Calculated properties

At the r2SCAN meta-GGA level, a Zn atom (bonded to 3 O; to 4 O without the defect; 2.39 Å from the defect) at an O vacancy holding one H (charge +1; as H on metal; the missing O was bonded to 1 In, 1 Ga and 2 Zn; nearest metals Ga at 1.9 Å, Zn at 2.4 Å, Zn at 2.5 Å, In at 2.8 Å and Ga at 3.3 Å) in a-InGaZnO4 model prepared by cooling at 270 K/ps (remark: such values missed their lab check; a learned potential made the glass) shows a C_Q (e²qQ/h) of ⁶⁷Zn of 47.9 MHz and an electric-field-gradient (EFG) asymmetry η of 0.66.